Calculated properties

8-cation-layer rutile (P42/mnm) TiO2(100) slab in vacuum, bare / HSE06 on r2SCAN+rVV10 geometries (remark: not checked against measurements; these methods wrongly put other TiO2 phases below rutile) / formation energy from the bulk rutile polymorph (P42/mnm) 162.0 meV per cation